Formula & System & Method & Remark & ¹⁷O NMR quadrupolar coupling parameter C_Q [MHz] \\
\hline
InGaZnO$_{4}$ (amorphous, low density, 4.75 g/cm³) & O atom (bonded to 2 In and 1 Zn; 3.42 Å from the defect) at an O vacancy holding one H (charge +1; as H on metal; the missing O was bonded to 2 In and 1 Ga; nearest metals Ga at 1.7 Å, In at 2.1 Å, Zn at 3.3 Å, In at 3.4 Å and In at 3.6 Å) & LAK on r2SCAN geometries & such values missed their lab check; a learned potential made the glass; includes a lasting rearrangement of the glass & 4.06 \\